Computed values

Crystal & Symmetry & System & Functional & Remark & Local Arrhenius slope at 300 °C, as an activation energy, of the net-transport (not tracer) diffusivity of Lu [eV] & log10 D_Lu (cm²/s) at 100 °C, net transport, not tracer & log10 D_Lu (cm²/s) at 300 °C, net transport, not tracer & log10 D_Lu (cm²/s) at 400 °C, net transport, not tracer \\
\hline
Al$_{2}$Lu & Fd$\bar{3}$m & 0.2 at.% Lu-rich & RPBE + transition-state theory with r²SCAN vibrations & the same calculation in r2SCAN missed its lab check on diffusion in compounds; a lower path may exist & 1.71 & -27.5 & -19.5 & -17.2 \\